Computed values

According to r²SCAN, an O atom (bonded to 2 In and 1 Ga; 3.59 Å from the defect) at an O vacancy holding two H (charge +2; as one H on metal and a hydroxyl; the missing O was bonded to 3 In and 1 Zn; nearest metals In at 1.8 Å, Zn at 2.0 Å, In at 2.4 Å, In at 2.6 Å and Ga at 3.5 Å) in a-InGaZnO₄ (remark: not checked against measurements; a learned potential made the glass; includes a lasting rearrangement of the glass; without the cell's charged background, about 0.2 eV higher per unit of positive charge; with the core hole its sign may differ) has an initial-state ΔBE(O 1s) vs. the O mean in the defect-free film of -0.12 eV and an initial-state O 1s core-level binding energy shift relative to the same atom in the defect-free structure of -0.02 eV.